Calculated properties

Task: estimate the HSE06//r²SCAN+rVV10 result for the removal of one surface atom as AlCl3(g) on bare AlN(10-10) following chlorine adsorption, 8.6 × 10¹⁴ cm⁻² Cl added (surface unit cell of 0.93 nm²) (remark: not checked against measurements; a rebuilt layer, which a real surface needn't reach; an upper bound).
Answer: removal energy (at the easiest site found, with any ligands taken from the surface) 2.64 eV

Task: estimate the transition-state theory on rev-vdW-DF2//r²SCAN+rVV10 result for the etch step (*N)SiF3 + HCl(g) → *NH + SiClF3(g) (HCl breaking the last Si-N back bond; once the site has reacted with 2 HF) on β-phase Si3N4 (0001) surface functionalized with fluorine at 6.0 atoms/nm² and NH at 6.0 groups/nm² (1.50 nm² supercell) (remark: r2SCAN+rVV10 missed its lab check on barriers).
Answer: log10 of the rate of crossing the barrier in s⁻¹ (from the gas at 1 Torr, per free site, 25 °C) -14.9, log10 of the rate of crossing the barrier in s⁻¹ (from the gas at 1 Torr, per free site, 250 °C) -7.6, log10 of the rate of crossing the barrier in s⁻¹ (from the gas at 1 Torr, per free site, 600 °C) -3.6, log10 of the rate constant of crossing the barrier in s⁻¹ (from the adsorbed state, 25 °C) -9.9, log10 of the rate constant of crossing the barrier in s⁻¹ (from the adsorbed state, 250 °C) -1.0 and log10 of the rate constant of crossing the barrier in s⁻¹ (from the adsorbed state, 600 °C) 3.7

Q: What does collision-limit rate theory on PBE0-D3(BJ)//ωB97X-D3(BJ) give for the protolytic elimination of HCl from Mo(NH2)3Cl2 + NH3 to form Mo(NH2)4Cl in the gas phase (remark: the same calculation in ωB97M-V missed its lab check on rates; no saddle was found, and the real rate may be far lower; a second search found a slower path, over a saddle)?
A: The log10 of an upper bound on the rate constant in cm³ molecule⁻¹ s⁻¹ (100 °C, high-pressure limit) is -19.8, the log10 of an upper bound on the rate constant in cm³ molecule⁻¹ s⁻¹ (200 °C, high-pressure limit) is -17.3, the log10 of an upper bound on the rate constant in cm³ molecule⁻¹ s⁻¹ (300 °C, high-pressure limit) is -15.7 and the log10 of an upper bound on the rate constant in cm³ molecule⁻¹ s⁻¹ (400 °C, high-pressure limit) is -14.5.

Task: estimate the r²SCAN molecular dynamics result for one impact of a neutral 25 eV Ar atom on α-quartz SiO2(0001) with 9.7 geminal silanols per nm², after adding 2.8 HF per nm² (incident along the normal, aimed at a point 0.1 Å from the highest Si atom, on a line that passes 1.57 Å from H 1.6 Å above the top and 1.78 Å from O 1.6 Å above the top, slab at 0 K, depths below the host's highest atom, negative above it) (remark: the total energy wasn't well conserved; one trajectory, not a mean).
Answer: kinetic energy of the projectile (at 37.1 fs) 10.23 eV, kinetic energy of the projectile (at 40.1 fs) 7.07 eV, kinetic energy of the projectile (at 99.8 fs) 1.19 eV, kinetic energy of the projectile (at 196.9 fs) 0.82 eV, kinetic energy of the projectile (at 258.3 fs) 0.82 eV and kinetic energy of the projectile (at 351.9 fs) 0.79 eV

Task: estimate the rev-vdW-DF2//r²SCAN+rVV10 result for the reaction Zr(CH3CN)2* + 4 F* → Zr vacancy + ZrF4(CH3CN)2(g) at a top Zr atom (originally bonded to 6 F; already out on the surface, 6.4 Å from its lattice site) on fluorinated (-111) facet of m-ZrO2 carrying 18.0 F per square nanometre (rebuilt surface, 1.33 nm² simulation cell) (remark: not checked against measurements; a state may be metastable; includes a rearrangement of the surface; the surface has many rebuilt forms, and lower ones may exist; the surface is metastable, as it has a lower form).
Answer: desorption energy of the etch product 3.37 eV

Q: What does BEEF-vdW on rev-vdW-DF2 geometries give for an ordered monolayer of the sulfonic acid C8H18O3S (R-SO3H → RSO3* + ½ H2, R = octyl) on bare Ni(111) (4.81 molecules per nm², 1 per cell) (remark: not checked against measurements; uncertain by about 0.2 μB)?
A: The change in the ferromagnetic slab's spin moment on coating is 0.2 μB per molecule.

Task: estimate the DD-PBE0 on HSE06 geometries result for Be on C's site in 4H-SiC in P63mc (4H polytype, charge -1, spin 1/2, on the quasi-cubic site of C, about Cs symmetry, nucleus: Si with 4 C at 1.89 to 1.91 Å, 3.15 Å from the atom with the most spin) (remark: the isotropic part lacks core polarization).
Answer: isotropic ²⁹Si hyperfine coupling a 4.54 MHz and axial ²⁹Si hyperfine coupling b (A∥ = a + 2b) -1.62 MHz

Q: What does r²SCAN on HSE06 geometries give for Co on Y's site in cubic Y2O3 in Ia-3 (charge +2, spin 3, on the Y site with 6 O at a mean 2.28 Å, about C1 symmetry, nucleus: O with 1 Co at 1.85 Å and 3 Y at 2.47 to 2.59 Å, 1.85 Å from the atom with the most spin) (remark: a lower, rearranged state exists; in a test radical the isotropic part was over 25% off the all-electron value)?
A: The isotropic ¹⁷O hyperfine coupling a is -15.6 MHz and the axial ¹⁷O hyperfine coupling b (A∥ = a + 2b) is -1.57 MHz.

Q: What does RPBE//rev-vdW-DF2 give for cyclo[CH2CH2CH2CHCHCH]* → chd* + H* on Rh(100) (chd: 1,3-cyclohexadiene)?
A: The activation barrier from the adsorbed reactant is 0.47 eV.

Q: What does r2SCAN give for the Be_Ga-Fe_Ga associate in beta-Ga2O3 (charge +1, at a 4-fold site of Ga and a 6-fold site of Ga, C1 symmetry, atom: the defect's Be, with 3 O as neighbours)?
A: The on-site force constant (stiffest axis, with all other atoms held) is 21.6 eV/Å², the on-site force constant (middle axis, with all other atoms held) is 18.2 eV/Å² and the on-site force constant (softest axis, with all other atoms held) is 5.23 eV/Å².

Task: estimate the LAK on r²SCAN geometries result for a Ga atom (bonded to 4 O; 3.29 Å from the defect) at interstitial H (charge +1; as a hydroxyl; nearest metals Ga at 2.4 Å, In at 2.6 Å, Ga at 2.7 Å, Zn at 2.9 Å and Ga at 3.2 Å) in amorphous In-Ga-Zn-O (In:Ga:Zn = 1:3:2) (remark: such values missed their lab check; a learned potential made the glass).
Answer: quadrupole coupling C_Q of ⁷¹Ga 13.4 MHz

Task: estimate the rev-vdW-DF2 result for H transfer to the surface (SiH2I2* → SiHI2* + H*) on the Si-terminated NbSi2(10-12) slab with a preadsorbed Cl layer of 9.1 atoms nm⁻² (1.53 nm² surface supercell) (remark: the layer has a lower arrangement that the search missed; the surface itself rearranges; counts from the reactant's rearranged layer; the top may be too high, as its layer is in a higher form than the reactant's; the search may have missed a lower arrangement of the layer; may include a further rebuilding of the surface).
Answer: Si-H distance in the transition state (breaking bond) 2.58 Å, magnitude of the transition state's imaginary frequency (rigid slab) 293 cm-1, net Bader charge on the adsorbate in the transition state -0.54 e and zero-point correction to the forward barrier -0.10 eV

Task: estimate the optB86b-vdW on r²SCAN geometries result for Zr on Ta's site in Ta2C in P-3m1 (rich limits set by the pure elements or spontaneous vacancies, ignoring other compounds) (remark: not checked against measurements).
Answer: solution energy (Ta-rich, Zr from bulk Zr) 0.19 eV and solution energy (C-rich, Zr from bulk Zr) -0.80 eV

Task: estimate the HSE06 on r²SCAN geometries result for a Ga atom (neighbours O at 1.81, 1.88 and 1.94 Å; H at 1.53 Å; nearest metal Ga at 3.04 Å; 1.53 Å from the defect) at an O vacancy holding two H (charge 0; as two H on metals; the missing O was bonded to 2 Ga; nearest metals Ga at 1.7 Å, Ga at 1.9 Å, Ga at 2.6 Å, In at 3.4 Å and In at 3.5 Å) in amorphous In-Ga mixed oxide with a molar In-to-Ga ratio of 1:2 (remark: such values missed their lab check; a learned potential made the glass; includes a lasting rearrangement of the glass).
Answer: quadrupole coupling C_Q of ⁷¹Ga -33.9 MHz and field-gradient asymmetry η 0.74

Q: What does PBEsol ΔSCF on r²SCAN+rVV10 geometries give for a surface Hf atom (bonded to 5 O, and to F of the adsorbate; 1.2 Å below the adsorbate-free surface's top heavy atom) beside reacted XeF2 (split into Xe (with no bond to the surface) and 2 × F (on Hf)) on hydroxylated m-HfO2(001) at a bridging OH coverage of 7.6 nm⁻² (surface coverage 0.95 nm⁻²) (remark: its lab check passed, but had no case like this; its calibration, in a metal, may not carry over; other products may be lower; less sure for a transition metal in a compound)?
A: The core-level Hf 4f7/2 binding energy (from the vacuum level of the adsorbate-free surface, calibrated to one measured line) is 21.46 eV.

Task: estimate the HISS result for Co_Ti in anatase TiO2 in I41/amd, No. 141 (net magnetization 3 μB (q = 0), 4 μB (q = -1), metastable geometry for q = 0) (remark: the same atoms are lower as another defect; such values missed their lab check).
Answer: relaxation energy (charge 0, from the geometry of charge -1) 0.96 eV, Huang Rhys factor (charge 0, from the geometry of charge -1) 18, effective phonon energy (charge 0, along the 0/-1 configuration coordinate) 45 meV, relaxation energy (charge -1, from the geometry of charge 0) 1.22 eV, Huang Rhys factor (charge -1, from the geometry of charge 0) 26 and effective phonon energy (charge -1, along the 0/-1 configuration coordinate) 42 meV

Q: What does HSE06-D3(BJ)//r²SCAN+rVV10 give for the reaction Si-H* + Cu(dmap)2 → Si-Cu(dmap)* + Hdmap (ligand exchange on a hydrogen-ended surface; dmap = 1-dimethylamino-2-propoxo) on H-covered Si(100)-(2×1) at 1 ML (one H per dimer atom) (surface cell area 1.18 nm²) (remark: not checked against measurements; a lower path may exist; the saddle may be that of another motion)?
A: The overall barrier (largest rise from any state to a later one, desorption included) is 1.12 eV.

Q: What does TASK give for interstitial H in the near-interface region of the Si3N4/GaN(1-100) system (z = 0.8 Å into a-Si3N4 (z = 0 at interface 2), nearest bonded atoms 1 N at q = +1, 1 Ga and 1 Si at q = -1) (remark: one site in one model; shallow levels aren't counted)?
A: The stable charge with the Fermi level at the VBM of GaN is 1 e and the stable charge with the Fermi level at the CBM of GaN is -1 e.

Task: estimate the TASK on r²SCAN geometries result for CdTe (F-43m) with P on 6.25% of the Te sites (9.0×10²⁰ cm⁻³) (periodic array of neutral dopants, at the undoped r2SCAN+rVV10 lattice, no spin-orbit coupling) (remark: the same calculation in HSE06 missed its lab check).
Answer: rise of the absorption edge (undoped host with as many holes in rigid bands) 0.362 eV, optical effective mass (undoped host with as many holes in rigid bands) 0.640 m_e and unscreened plasma energy (undoped host with as many holes in rigid bands) 1.39 eV

Task: estimate the r²SCAN+rVV10 result for the reaction In-O + NH3 → In-NH2 + H-O of one molecule with one In-O bond in In2O3 in the amorphous state (one 2.1 Å bond, chosen for its low-lying saddle point, between the attacked In (bonded to 5 O) and the leaving O (bonded to 4 In, at 109°, 122° and 123° to the bond)) (remark: a learned potential made the glass; other bonds change too; leaves out any barrier to the bond's final parting; includes a lasting rearrangement of the glass).
Answer: zero-point correction to the transition-state energy (relative to the free gas and the empty glass) 0.00 eV

Q: What does r²SCAN+rVV10 give for one H2O molecule in amorphous As2Se3 (remark: not checked against measurements; a learned potential made the glass; in some cells one of the path's saddles is unconfirmed, so the barrier may be too low, or a lower path may be missing)?
A: The barrier to permeation (highest point of the easiest path through the glass, relative to the free gas, median over 5 cells) is 0.25 eV, the barrier to permeation with zero-point energy (highest point of the easiest path through the glass, relative to the free gas, median over 5 cells) is 0.32 eV, the barrier to diffusion (highest point of the easiest path through the glass, relative to the lowest site, median over 5 cells) is 0.84 eV and the barrier to diffusion with zero-point energy (highest point of the easiest path through the glass, relative to the lowest site, median over 5 cells) is 0.83 eV.

Q: What does harmonic transition-state theory on r²SCAN+rVV10//rev-vdW-DF2 give for the reaction Al(N(CH3)2)2(dmap)* → Al(N(CH3)2)2* + dmap* on Al/Cu-terminated η2-CuAl(001) (axes b < c < a) (dmap: 1-dimethylamino-2-propoxide) (remark: the same calculation in rev-vdW-DF2 missed its lab check on barriers; the barrier may be too low, as DFT didn't follow the whole path)?
A: The log10 of the forward rate constant in s⁻¹ (200 °C) is 2.2, the log10 of the forward rate constant in s⁻¹ (300 °C) is 4.4, the log10 of the forward rate constant in s⁻¹ (400 °C) is 5.9, the log10 of the backward rate constant in s⁻¹ (300 °C, per site at unit coverages) is 6.0 and the log10 of the reaction probability per collision from the gas (300 °C) is 0.0.

Q: What does r2SCAN give for an O atom (bonded to 1 In and 2 Ga; to 2 In and 2 Ga without the defect; 3.87 Å from the defect) at an O vacancy (charge +2; the missing O was bonded to 2 In and 1 Ga; nearest metals Ga at 2.2 Å, In at 2.3 Å, In at 2.4 Å, Zn at 3.0 Å and In at 3.0 Å) in amorphous In-Ga-Zn-O (In:Ga:Zn = 4:1:1) (remark: such values missed their lab check; a learned potential made the glass; includes a lasting rearrangement of the glass)?
A: The quadrupole coupling C_Q of ¹⁷O is 6.02 MHz and the field-gradient asymmetry η is 0.49.

Task: estimate the LAK on r²SCAN geometries result for an In atom (neighbours O at 2.07, 2.11, 2.12, 2.15 and 2.17 Å; nearest metal In at 3.24 Å; 4.57 Å from the defect) at an O vacancy holding one H (charge 0; as H on metal; the missing O was bonded to 2 In, 1 Ga and 1 Zn; nearest metals Zn at 1.7 Å, Ga at 1.9 Å, In at 2.3 Å, In at 2.6 Å and In at 3.9 Å) in amorphous InGaZnO4 of low density (5.24 g/cm³) (remark: a learned potential made the glass; this form is never the stable one in HSE06).
Answer: net s spin on the atom (in its PAW sphere) 0.003 electrons, net p spin on the atom (in its PAW sphere) 0.002 electrons and net d spin on the atom (in its PAW sphere) 0.001 electrons

Task: estimate the HSE06 result for Pd_i in cubic InAl3P4 in P-43m, No. 215 (ordered phase of the alloy) (remark: a lower state may be missing; a further charge may be stable; this method missed its lab check).
Answer: highest stable charge 1 e and lowest stable charge 0.00 e

Q: What does G0W0@ωB97X-D3(BJ)//ωB97X-D3(BJ) give for gaseous AlH(OH)2 (name: hydridodihydroxoaluminium)?
A: The binding energy of occupied level 1 (counted from the highest, with levels of like energy grouped) is 12.0 eV.

Task: estimate the HSE06 on r²SCAN geometries result for a Zn atom (bonded to 4 O; 3.81 Å from the defect) at interstitial H (charge -1; as H on metal; nearest metals Zn at 1.7 Å, Zn at 1.7 Å, Ga at 2.9 Å, Zn at 3.1 Å and Ga at 3.4 Å) in amorphous In-Ga-Zn-O (In:Ga:Zn = 1:3:6) (remark: such values missed their lab check; a learned potential made the glass; usually not the lowest form at this charge).
Answer: quadrupole coupling C_Q of ⁶⁷Zn -19.4 MHz

Task: estimate the RPBE on r²SCAN geometries result for Si substituting for Pt at an intrinsic stacking fault (ISF) on (111) in cubic Pt in Fm-3m, No. 225 (remark: not checked against measurements; a lower structure may be missing).
Answer: segregation energy (on the site nearest the fault plane, negative if bound) -0.058 eV

Q: What does r2SCAN give for orthorhombic PtSi in Pnma, No. 62 (MnP-type, b < a < c, uniaxial tension along [001], all other stress components relaxed) (remark: in r2SCAN the structure is unstable, or nearly so, even before it's strained)?
A: The transverse strain (along [100], at 1% tensile strain) is -0.2 %, the transverse strain (along [100], at 2.5% tensile strain) is -0.6 %, the transverse strain (along [100], at 5% tensile strain) is -1.1 %, the transverse strain (along [100], at 7.5% tensile strain) is -1.7 %, the transverse strain (along [100], at 10% tensile strain) is -2.3 % and the transverse strain (along [100], at 11.2% tensile strain) is -2.7 %.

Task: estimate the LAK on r²SCAN geometries result for an O atom (of a hydroxyl; neighbours Ga at 1.87 Å (which has 4 O), Zn at 1.94 Å (4 O); H at 1.002 Å; 1.0 Å from the defect) at interstitial H (charge -1; as a hydroxyl; nearest metals Ga at 2.3 Å, Zn at 2.4 Å, In at 3.0 Å, Ga at 3.1 Å and In at 3.1 Å) in amorphous In-Ga-Zn-O (In:Ga:Zn = 1:1:2) (remark: such values missed their lab check; a learned potential made the glass; it may ionize in a larger cell; metals trap two of the electrons, and in HSE06 such forms are almost never as stable as charge +1).
Answer: quadrupole coupling C_Q of ¹⁷O 6.84 MHz and field-gradient asymmetry η 0.45

Q: What does RPBE on r²SCAN geometries give for W diffusion by exchange with a vacancy in tetragonal Ru2Al3 in I4/mmm, No. 139 (on the Ru sublattice, in a pair with one Ru vacancy) (remark: the same calculation in r2SCAN missed its lab check; an upper bound)?
A: The activation energy of diffusion at a fixed vacancy concentration is 2.81 eV.

Task: estimate the r²SCAN ΔSCF on r²SCAN+rVV10 geometries result for a C atom (in C8H25N4Ti, which has no bond to the surface; bonded to 3 H and N; one of 8 alike) of reacted Ti(NMe2)4 (turned into C8H25N4Ti (with H from the slab, with no bond to the surface)) on H-covered Ru(0001) (θ = 1 ML, fcc sites) (surface coverage 0.99 nm⁻²) (remark: not checked against measurements; other products may be lower; the hole is probably overscreened in this small cell; a charge-transfer final state, so the main line may lie higher).
Answer: core-level C 1s binding-energy shift (relative to C bonded to 3 H and N in gaseous Ti(NMe2)4, a mean over 8 such atoms, after adding the adsorbate-free surface's work function) 1.03 eV and final-state (screening) part of the C 1s shift (relative to C bonded to 3 H and N in gaseous Ti(NMe2)4, a mean over 8 such atoms, after adding the adsorbate-free surface's work function) -1.54 eV